When scission of surface-bound Al(C2H5)Cl2 into surface-bound AlCl2 and C2H5 on the Al/Rh termination of RhAl(110) is calculated with harmonic transition-state theory on r2SCAN+rVV10//rev-vdW-DF2 (remark: the same calculation in rev-vdW-DF2 missed its lab check on barriers), the decadic logarithm of the forward rate coefficient in s⁻¹ at 200 °C is 7.9, the decadic logarithm of the forward rate coefficient in s⁻¹ at 300 °C is 8.6, the decadic logarithm of the forward rate coefficient in s⁻¹ at 400 °C is 9.1, the log10(k_rev/s⁻¹) at 300 °C, per site at unit coverages is 10.3 and the log₁₀ of the surface reaction probability per collision from the gas phase at 300 °C is 0.0.

When outward diffusion of H at the Ru/Si-terminated CsCl-type RuSi(110) surface (H_sub → H_ads at 1.4 atoms nm⁻², minimum-energy sites, subsurface site taken within the first 2.15 Å) is calculated with rev-vdW-DF2 (remark: not checked against measurements), the Ea (overall, without ZPE) is 0.07 eV, the shift in activation energy due to zero-point vibrations is -0.04 eV and the attempt frequency at 300 °C is 1e+13 s⁻¹.

When dicopper antimonide (Cu2Sb) [#129] is calculated with RPBE + Boltzmann transport (remark: the same calculation in r2SCAN missed its lab check), the electrical resistivity due to phonon scattering at 673 K, current along a is 26.8 μΩ cm, the ρph along the c axis at 673 K is 31.1 μΩ cm and the phonon-limited electrical resistivity at 673 K, averaged over directions is 28.1 μΩ cm.

When gaseous Ir(thd)(CO)⁻ (doublet, anion of: carbonyl(2,2,6,6-tetramethyl-3,5-heptanedionato)iridium) is calculated with ωB97X-D3(BJ), the net Hirshfeld charge on the Ir atom is -0.16 e, the Hirshfeld charge on the 2,2,6,6-tetramethyl-3,5-heptanedionato ligand is -0.50 e, the Hirshfeld charge of the carbonyl ligand is -0.34 e, the spin population (Hirshfeld) of the iridium atom is 0.94, the Hirshfeld spin population on the 2,2,6,6-tetramethyl-3,5-heptanedionato ligand is 0.06 and the Hirshfeld Nα − Nβ for the carbonyl ligand is -0.01.

When D024 Pd3Hf (r2SCAN-relaxed structure) is calculated with LAK + Boltzmann transport with a constant mean free path (remark: the same calculation in r2SCAN missed its lab check), the apparent carrier density 1/(e·abs(⟨RH⟩)) at 295 K is 1.64 ×10²² cm⁻³ and the μH/λ at 295 K (mean free path λ in nm) is 1.08 cm²/Vs.

When O migration by the interstitial mechanism in Ti5Si3 [P63/mcm] (at the highest saddle for diffusion along [001], O next to 3 Ti) is calculated with DFT-r2SCAN, the lower vibrational energy ħω of O perpendicular to the migration path (host atoms fixed) is 64 meV and the vibrational quantum of O for the higher of two modes orthogonal to the reaction coordinate (rigid host) is 64 meV.

When oxygen vacancy near the a-HfO2/a-InGa3Zn2O8 interface (0.2 Å into the amorphous HfO2 from interface 1, total charge +1, reaction: H in the O vacancy → the vacancy + H on a nearby anion) is calculated with HISS + transition-state theory with a kT/h prefactor (remark: one path at one site in one model; not checked against measurements), the log10(kf/s⁻¹) with zero-point energy correction at 125 °C is -1.3, the log10(kf/s⁻¹) with zero-point energy correction at 400 °C is 4.7, the log10(k_rev/s⁻¹) with zero-point energy correction at 125 °C is 6.5 and the log10(k_rev/s⁻¹) with zero-point energy correction at 400 °C is 9.3.

We ran PBEsol ΔSCF on r2SCAN+rVV10 geometries on an N atom (in a molecule with no bond to the surface; bonded to 3 H; accepting an H bond from O, donating an H bond to O) of intact adsorbed NH3 on amorphous SiO2 with a surface OH density of 4.1 nm⁻² (coverage 0.69 × 10¹⁴ cm⁻²) (remark: its lab check passed, but had no case like this; one small patch, and a learned potential made the glass; the surface is metastable, as it has a lower form) and found that its N 1s core-electron binding energy (CEBE) from the adsorbate-free substrate's vacuum level on a scale anchored to one measured line is 405.59 eV.

When gaseous TiCp2(NEtMe)2 is calculated with PBE0-D3(BJ), the shortest Ti-C distance, centre to ligand is 2.420 Å, the largest Ti-C separation between central Ti and a ligand C is 2.486 Å, the Ti-N bond distance, center to ligand is 1.970 Å, the IAO atomic charge at the Ti center is 1.27 e and the net atomic charge of the central titanium atom by Bader partitioning is 1.95 e.

When a Mn substitutional on Al (MnAl) in aluminium nitride (AlN) (defect conc. 1E20/cm3, q = -1, 5 unpaired e⁻, excl. free-carrier scattering) is calculated with PBEsol (partly with r2SCAN force constants) + T-matrix and Boltzmann transport (remark: the same calculation in r2SCAN missed its lab check on dopants that give free carriers; leaves out scattering by the defect's spin or reorientation), the mean inverse phonon lifetime at 2 THz from the defect mass difference alone is 0.16 ns⁻¹, the mean inverse phonon lifetime at 3 THz from the defect mass difference alone is 0.99 ns⁻¹, the mean inverse phonon lifetime at 4 THz from the defect mass difference alone is 4.3 ns⁻¹, the mean inverse phonon lifetime at 6 THz from the defect mass difference alone is 64 ns⁻¹, the mean inverse phonon lifetime at 8 THz from the defect mass difference alone is 46 ns⁻¹ and the mean inverse phonon lifetime at 12 THz from the defect mass difference alone is 36 ns⁻¹.

When an O atom (neighbours Zn at 1.93 Å (which has 5 O), Zn at 2.00 Å (4 O), Zn at 2.03 Å (4 O), In at 2.18 Å (4 O); 3.02 Å from the defect) at an O vacancy (charge +1; the missing O was bonded to 1 In and 2 Zn; nearest metals Zn at 1.9 Å, In at 2.0 Å, Zn at 2.9 Å, Zn at 3.3 Å and Zn at 3.4 Å) in amorphous ternary oxide containing indium and zinc in a mole ratio of 1 to 2 is calculated with DFT-r2SCAN (remark: not checked against measurements; a learned potential made the glass; it may ionize in a larger cell; this form is never the stable one in HSE06), the ¹⁷O isotropic hyperfine coupling constant is -59.0 MHz, the ¹⁷O hyperfine coupling Axx (smallest-magnitude principal value) is -46.4 MHz, the ¹⁷O hyperfine coupling Ayy (intermediate-magnitude principal value) is -46.6 MHz and the ¹⁷O hyperfine coupling Azz (largest-magnitude principal value) is -83.9 MHz.

We ran DFT-HSE06 on wurtzite Al0.67Sc0.33N co-doped with Zn (8.33% of cation sites) and Ti (8.33% of cation sites) (cell and ions relaxed to zero stress, single Al24Sc16Ti4Zn4N48 SQS cell) (remark: not checked against measurements) and found that its a is 3.305 Å and its c-axis lattice constant is 4.977 Å.

We ran RPBE on rescaled r2SCAN geometries on an unsupported 1.79-nm-thick nanosheet with (110) faces, made of wolfram (W) [#229] (8 monolayers) (remark: not checked against measurements) and found that its per-atom excess energy E_exc vs. bulk (0 K) is 0.350 eV atom⁻¹ and its excess energy per unit nominal surface area at 0 K is 3.10 J m⁻².

When HCl* on Al-terminated RuAl(100) is calculated with detailed balance with unit sticking on RPBE//rev-vdW-DF2 (remark: the same calculation in rev-vdW-DF2 missed its lab check on binding energies), the log10 of the rate constant for desorption in s⁻¹ at 200 °C is 13.8, the log10 of the rate constant for desorption in s⁻¹ at 300 °C is 13.8 and the log10 of the rate constant for desorption in s⁻¹ at 400 °C is 13.8.

When ZrO2 (Pca2₁) doped with Ti at 6.25% of the cation sublattice (uniform switching with polar-spacer interchange, (001) film, ε_biax = 0%, one quasirandom Zr30Ti2O64 cell) is calculated with DFT (LDA) (remark: not checked against measurements), the polarization switching barrier is 39.4 meV per formula unit, the E_reversed − E_initial (dopants fixed in place) is 0.0 meV per formula unit and the half the switched polarization along c is 56.7 μC/cm2.

When a suspended 0.65 nm diameter [0001]-oriented nanowire of niobium disilicide (NbSi2) [#180] (15 atoms per unit cell, composition Nb5Si10) is calculated with DFT-r2SCAN (remark: partly reconstructed from the ideal cut), the mean bond-length relaxation (d_relaxed − d_ideal)/d_ideal from the ideal cut is 4.2 % and the maximum wire width measured from nucleus to nucleus is 5.9 Å.